First-principles data

MoN4Zn3 in No. 31, gallium at the zinc position (site 2 of 2), on 1 of 12 sublattice sites / LDA (remark: doubtful) / net spin moment of the cell 0.424 μB / largest spin moment on one atom 0.080 μB
Ba2CuO6W in No. 139, neutral missing barium atom, calculated in a cell of 30 atoms / r²SCAN (remark: doubtful: the moment doesn't fit the electron count, so bands are partly filled on this k-mesh) / net spin moment of the cell 4.591 μB / largest spin moment on one atom 0.907 μB
Cs5CuO2Te in No. 123, mercury at the copper position, on 1 of 4 sublattice sites / r²SCAN / net spin moment of the cell 1 μB / largest spin moment on one atom 0.009 μB
O2PdRa in No. 63, neutral missing palladium atom, calculated in a cell of 32 atoms / SCAN (remark: doubtful: the moment doesn't fit the electron count, so bands are partly filled on this k-mesh) / net spin moment of the cell 1.266 μB / largest spin moment on one atom 0.290 μB
BaMnO8S2 in No. 148, neutral copper in an interstitial position, calculated in a cell of 36 atoms / r2SCAN+rVV10 / net spin moment of the cell 14 μB / largest spin moment on one atom 4.419 μB
γ-indium monoselenide, manganese at the indium position (site 2 of 2), on 1 of 14 sublattice sites / r2SCAN+rVV10 (remark: doubtful: the moment doesn't fit the electron count, so bands are partly filled on this k-mesh) / net spin moment of the cell 4.25 μB / largest spin moment on one atom 4.218 μB
Al2CaO6Si in No. 9, nickel at the aluminum position (6-fold site), on 1 of 8 sublattice sites / r2SCAN+rVV10 / net spin moment of the cell 3 μB / largest spin moment on one atom 2.021 μB
alpha-silver aluminate, phosphorus at the oxygen position, on 1 of 26 sublattice sites / GGA-PBEsol / net spin moment of the cell 1 μB / largest spin moment on one atom 0.315 μB
F6NbTi in No. 225, neutral titanium-on-niobium antisite, calculated in a cell of 32 atoms / AK13 / net spin moment of the cell 11 μB / largest spin moment on one atom 1.714 μB
ordered Mg0.375Cd0.25Zn0.375Se in No. 6, antimony at the selenium position (site 7 of 8), on 1 of 16 sublattice sites / N12 (remark: doubtful: the moment doesn't fit the electron count, so bands are partly filled on this k-mesh) / net spin moment of the cell 0.779 μB / largest spin moment on one atom 0.184 μB
Cl6KLiMn in No. 149, neutral chlorine self-interstitial, calculated in a cell of 27 atoms / GGA-PBEsol / net spin moment of the cell 10 μB / largest spin moment on one atom 3.133 μB
tellurium trioxide in No. 167, manganese at the tellurium position, doped with 25% manganese / r2SCAN+rVV10 / net spin moment of the cell 1 μB / largest spin moment on one atom 2.042 μB
cubic double perovskite strontium aluminum tantalate, rhenium at the tantalum position, on 1 of 4 sublattice sites / LDA / net spin moment of the cell 2 μB / largest spin moment on one atom 1.236 μB
SmRu2P2 in I4/mmm, S substituting for P, 25% S / HISS / net spin moment of the cell 12.18 μB / largest spin moment on one atom 5.887 μB
NaCuZr2F11 in P-1, neutral Zr interstitial, 30-atom cell / r²SCAN / net spin moment of the cell 0.000 μB / largest spin moment on one atom 0.000 μB
Bi3STe2 in No. 164, tantalum at the bismuth position (next to 3 Bi), on 1 of 18 sublattice sites / GGA-PBEsol (remark: doubtful) / net spin moment of the cell 0.396 μB / largest spin moment on one atom 0.239 μB
C6Si5Ti in No. 146, indium at the titanium position, on 1 of 4 sublattice sites / GGA-PBEsol / net spin moment of the cell 0.966 μB / largest spin moment on one atom 0.171 μB
In2GaAl3P6 in P3m1, neutral Al vacancy (site 2 of 3), 36-atom cell / GGA-PBEsol (remark: doubtful) / net spin moment of the cell 0.155 μB / largest spin moment on one atom 0.020 μB
Cl6K2MnNa in No. 87, neutral potassium self-interstitial, calculated in a cell of 30 atoms / r2SCAN+rVV10 / net spin moment of the cell 13 μB / largest spin moment on one atom 4.303 μB
CaSiN2 in I-42d, Bi substituting for Si, 1 in 16 / r²SCAN / net spin moment of the cell 1 μB / largest spin moment on one atom 0.163 μB
AtCuO2Sr2 in No. 166, nickel at the copper position, on 1 of 4 sublattice sites / PBEsol+U+SOC / net spin moment of the cell 0.976 μB / largest spin moment on one atom 0.967 μB / largest orbital moment on one atom, in size 0.877 μB
BrHN2Sr4 in No. 166, carbon at the nitrogen position, on 1 of 8 sublattice sites / GGA-PBEsol / net spin moment of the cell 1 μB / largest spin moment on one atom 0.666 μB
monocalcium aluminate in No. 11, nickel at the calcium position, on 1 of 4 sublattice sites / r²SCAN / net spin moment of the cell 2 μB / largest spin moment on one atom 1.657 μB
CoC14N2H18O5 in No. 6, fluorine at the oxygen position (site 1 of 5), on 1 of 5 sublattice sites / rVV10 / net spin moment of the cell 2 μB / largest spin moment on one atom 2.224 μB